Computed values

r2SCAN meta-GGA run on Mn2Pt5Ga [Pbam] finished: shear modulus = 74 GPa, Young's modulus = 198 GPa
r2SCAN meta-GGA run on Tl4GeS4 [#9], (11-1) facet finished: surface energy per unit area = 0.1 J m⁻²
r2SCAN+U run on yttrium vanadium oxide (Y3VO6) [#148] finished: specific capacity Q at full Li insertion = 32 mAh/g
r2SCANh run on sodium copper tantalum selenide (NaCu2TaSe4) [#40] finished: formation energy from the elements = -0.8 eV per atom
r2SCAN+DMFT at 600 K with a fixed double counting run on strontium cobalt arsenide (SrCo4As12) [#204], double counting: fixed, kelvin: 600 finished: spectral weight on magnetic ions normalised to the total at the poorer edge of the DMFT energy gap, assigned 0 if there is no gap or a broad band sets it = 0.00 %
r2SCAN meta-GGA run on ZrTi2N3 [Immm] finished: bulk elastic modulus = 275 GPa
r2SCAN meta-GGA run on Al7BN8 [#8] finished: atomic volume = 10 A^3/atom
r2SCAN meta-GGA run on Cu2ZnSe2S [Cmc21], (310) surface finished: surface energy per unit area = 0.4 J m⁻²
HSE06 hybrid DFT run on Ba2Sr(AsO4)2 [R-3m] finished: computed smallest valence-to-conduction band separation at the same k-point = 6.46 eV
HSE06 hybrid DFT run on rhombohedral TiBaO3 [#160] finished: computed band gap E_g = 4.0 eV; vs measured: TiBaO3 (tetragonal, P4mm): band gap 3.3 eV
r2SCAN meta-GGA run on Y3Os intermetallic [#62] finished: shear modulus = 31 GPa, Young's modulus = 80 GPa
r2SCAN meta-GGA run on erbium titanium phosphide (ErTiP) [#129] finished: bulk elastic modulus = 115 GPa
GGA-PBEsol run on CaAu2Cd5 intermetallic [#71] finished: shear modulus = 17 GPa, Young's modulus = 48 GPa
r2SCAN meta-GGA run on mercury phosphide (HgP) [#166] finished: shear modulus = 14 GPa, Young's modulus = 36 GPa
diffusion Monte Carlo on cohesion (with LDA's fixed nodes) run on Ba2HOI [#156] finished: DMC cohesive energy = 4.04 eV per atom
r2SCAN meta-GGA run on half-Heusler GaLiSi, (331) facet (remark: may be polar) finished: surface energy per unit area = 1.0 J m⁻²
r2SCAN+rVV10 run on AlHS [#58] finished: shear modulus = 19 GPa, Young's modulus = 42 GPa
r2SCAN+rVV10 run on NdSb3Te6 [#160] finished: density = 6.25 g/cm3, E_hull (compound itself excluded from the hull) = 42 meV per atom
a device simulation on DFT inputs run on orthorhombic SnZnN2 [#33], light: lamp, lifetime: 1, gap: HSE06, bands: semilocal, electron mobility: 590, hole mobility: 22 (remark: with an input set by hand) finished: electron mobility (μ_e) of the cell's absorber = 590.0 cm²/(V s), hole mobility in the cell = 22.0 cm²/(V s)
HSE06 hybrid DFT run on indium aluminum antimonide (InAl4Sb5) [#44] finished: computed band gap E_g = 1.6 eV
r2SCAN meta-GGA run on cerium hafnium oxide (CeHf7O16) [#1] finished: formation energy from the elements = -3.7 eV per atom
r2SCAN meta-GGA run on zirconium titanium carbide (ZrTiC) [#59], (021) facet finished: electron work function = 3.2 eV
r2SCAN+rVV10 run on Hg3Te2S [#156] finished: density = 7.78 g/cm3, E_hull (compound itself excluded from the hull) = 52 meV per atom, cohesive energy E_c = 1.83 eV per atom, density of states at the Fermi level = 0.04 per eV per atom
r2SCAN+rVV10 run on barium yttrium silver selenide (BaYAgSe3) [#63] finished: shear modulus = 27 GPa, Young's modulus = 69 GPa
r2SCAN+U run on NaHf2VF11 [C2/m] finished: maximum atomic magnetic moment μ_max = 2.28 μB, saturation magnetic polarisation J_s = 0.00 T, energy by which FM order is favored over the best competing order = -1 meV per magnetic atom
r2SCAN meta-GGA run on lead manganese fluoride (PbMnF6) [#225] finished: maximum atomic magnetic moment μ_max = 2.47 μB, saturation magnetic polarisation J_s = 0.00 T, energy by which FM order is favored over the best competing order = -3 meV per magnetic atom
r2SCAN meta-GGA run on RbCu2VS4 [Ama2], (010) surface finished: surface energy per unit area = 0.1 J m⁻²
r2SCAN+rVV10 run on BaSn3S4 [R-3m] finished: formation energy from the elements = -0.9 eV per atom
r2SCAN+rVV10 run on hafnium zirconium nitride (Hf2ZrN4) [#62], (001) facet finished: surface energy per unit area = 1.8 J m⁻²
r2SCAN meta-GGA run on calcium chromium carbide (CaCr4C4) [#87] finished: atomic volume = 11 A^3/atom
vdW-DF3-opt2 run on barium ruthenium boride (BaRuB) [#129] finished: area-normalized exfoliation energy = 36.1 meV/Å^2
HSE06+D3 run on AlInTeS2 [#36] finished: net magnetization = 0.0 μ_B/atom